Mo5NbTi in No. 42, (100)-oriented surface, slab thickness = 7.9 Å | PBEsol | surface energy 3.2 J/m2
palladium in No. 166, (0001)-oriented surface, slab thickness = 6.8 Å | HSEsol (remark: doubtful: it includes the strain energy of another functional's geometry) | surface energy 1.5 J/m2; vs experimental value: Pd (fcc, Fm-3m): mean surface energy = 2.1 J/m²
Ag2Al in No. 129, (100)-oriented surface, slab thickness = 8.6 Å | HSE06 (remark: doubtful: it includes the strain energy of another functional's geometry) | surface energy 0.9 J/m2
In5Se in No. 8, (010)-oriented surface, slab thickness = 5.8 Å | MACE-MPA-0 (machine-learned potential) | surface energy 0.3 J/m2
α-ruthenium tetraphosphide in No. 14, (010)-oriented surface, slab thickness = 11.6 Å | r2SCAN+rVV10 (remark: doubtful: it includes the strain energy of another functional's geometry) | surface energy 2.1 J/m2
In5Ir in No. 140, (100)-oriented surface, slab thickness = 10.6 Å | optB88-vdW (remark: doubtful: it includes the strain energy of another functional's geometry) | surface energy 0.7 J/m2
AsPSr2Zn in No. 36, (110)-oriented surface, slab thickness = 16.3 Å | PBEsol | surface energy 1.0 J/m2
PbSe2Sn2Te in No. 156, (11-20)-oriented surface, slab thickness = 4.3 Å | PET-OMat-S (machine-learned potential) | surface energy 0.1 J/m2
AgAu2Mg4Rh in No. 166, (11-20)-oriented surface, slab thickness = 6.8 Å | PET-MAD-S 1.6 (machine-learned potential) | surface energy 1.1 J/m2
Co3Pt5 in P4/mmm, (110) surface, 9.5 Å film | PBEsol | surface energy 2.5 J/m2
Al2Pd8Sb in No. 12, (100)-oriented surface, slab thickness = 6.6 Å | r2SCAN+SOC (remark: doubtful: it includes the strain energy of another functional's geometry) | surface energy 1.7 J/m2
hexagonal perovskite cesium trichlorovanadate(II), (11-20)-oriented surface, slab thickness = 10.8 Å | HSEsol (remark: not the ground state; doubtful: it includes the strain energy of another functional's geometry) | surface energy 0.2 J/m2
C5OZr6 in No. 12, (010)-oriented surface, slab thickness = 4.9 Å | r2SCAN | surface energy 4.0 J/m2
IrNi5Zn4 in No. 123, (101)-oriented surface, slab thickness = 7.8 Å | MACE-MPA-0 (machine-learned potential) | surface energy 1.8 J/m2
AlAu4Ti3 in No. 139, (100)-oriented surface, slab thickness = 4.4 Å | HSE06 (remark: doubtful: it includes the strain energy of another functional's geometry) | surface energy 1.4 J/m2
SiTe4Tl2Zn in No. 121, (100)-oriented surface, slab thickness = 4.2 Å | PET-OMat-S (machine-learned potential) | surface energy 0.2 J/m2